First-principles data

We ran PBEsol on LaAgMo2O8 (space group I-4, tetragonal) (at a pressure of 15 GPa) and found that its calculated band-gap energy is 1.87 eV.
When Ru2Rh (space group I4/mmm, tetragonal) is calculated with SOGGA, the calculated band-gap energy is 0.00 eV.
When Cd3Zn2SeSTe3 (space group Cm, monoclinic) is calculated with HSE06, the calculated band-gap energy is 1.43 eV.
We ran PBEsol on GaAl3P3As (space group Pmm2, orthorhombic) and found that its enthalpy of formation is -0.49 eV per atom.
We ran r2SCAN+D4 on CsRbCdCa2O4 (space group Cm) (remark: doubtful) and found that its hole effective mass (harmonic mean over directions) is 2.539 mₑ.
We ran PBEsol on SrIr2O6 (space group P-31m, trigonal) (remark: without LO-TO splitting) and found that its highest phonon wavenumber at q = 0 (without LO–TO splitting) is 633 1/cm.
We ran HSE06 on BaAs2N (space group C2/m, monoclinic) (remark: doubtful) and found that its calculated direct band gap is 0.450 eV.
When Ge4SSeTe2 (space group R3m, rhombohedral) (at a pressure of 3 GPa) is calculated with HSE06, the calculated direct band gap is 0.722 eV.
We ran r2SCAN on Mg2CdZnS4 (space group Amm2, orthorhombic) and found that its softest optical mode frequency at q = 0 (negative if unstable) is 51.17 1/cm, its average ε_∞ is 4.542 and its long-wavelength index of refraction (isotropic average) is 2.131.
We ran r2SCAN on Ga7PAs6 (space group R3m, rhombohedral) and found that its enthalpy of formation is -0.46 eV per atom.
We ran PBEsol+SOC on TaO (space group R-3m) (at 4 GPa) and found that its electronic DOS in a window of about ±0.2 eV centered on the Fermi energy is 0.427 states/eV per atom and its mean magnitude of the group velocity on the Fermi surface is 7.511 10⁵ m/s.
When Ru2Ni (space group I4/mmm, tetragonal) is calculated with SOGGA, the Debye temperature derived from elastic moduli is 533.8 K.
When Mg2Zn2SSe3 (space group Pmm2, orthorhombic) is calculated with PET-MAD-S 1.6 (machine-learned potential), the volume is 23.6 A^3/atom.
When CdHgZn2O4 (space group R3m, rhombohedral) is calculated with SevenNet-0 (machine-learned potential), the enthalpy of formation is -0.99 eV per atom.
We ran LDA on SrAgO2 (space group P4/mmm) (-0.8% uniaxial strain along [001]) and found that its electronic DOS in a window of about ±0.2 eV centered on the Fermi energy is 0.165 states/eV per atom, its mean magnitude of the group velocity on the Fermi surface is 7.814 10⁵ m/s, its strain energy is 0.427 meV atom⁻¹ and its applied uniaxial stress (σ > 0 for tension) is -1.221 GPa.
We ran HSE06 on SnGeSe4 (space group C2, monoclinic) (uniaxial strain ε = -3% along [100]) (remark: without LO-TO splitting) and found that its highest phonon wavenumber at q = 0 (without LO–TO splitting) is 290 1/cm.
We ran PBEsol on Mo2WSi6 (space group C222, orthorhombic) and found that its K_0 is 226 GPa.
We ran r2SCAN+SOC on Hf3RhCu2 (space group P4/mmm, tetragonal) and found that its electronic DOS in a window of about ±0.2 eV centered on the Fermi energy is 1.004 states/eV per atom.
We ran PBEsol on ScRhGaAl4 (space group P4/mmm, tetragonal) (remark: without LO-TO splitting) and found that its highest phonon wavenumber at q = 0 (without LO–TO splitting) is 365 1/cm.
When B11 TiAu (space group P4/nmm) (+1.12% shear strain between [110] and [001]) is calculated with PBEsol (remark: without LO-TO splitting), the highest phonon wavenumber at q = 0 (without LO–TO splitting) is 290 1/cm.
We ran HSE06 on LaRu2Si2N (space group I4/mmm, tetragonal) and found that its electronic DOS in a window of about ±0.4 eV centered on the Fermi energy is 0.179 states/eV per atom.
We ran LC-ωPBE on AgGaSTe (space group I2_12_12_1, orthorhombic) and found that its calculated direct band gap is 6.084 eV.
We ran LDA on Y2Ag2Te (space group P-6m2, hexagonal) (cell parameters taken from Y2Cu2Te) and found that its electronic DOS in a window of about ±0.2 eV centered on the Fermi energy is 0.537 states/eV per atom.
When HgTlAs3O6 (space group R3, rhombohedral) is calculated with r2SCAN (remark: without LO-TO splitting), the highest phonon wavenumber at q = 0 (without LO–TO splitting) is 824 1/cm.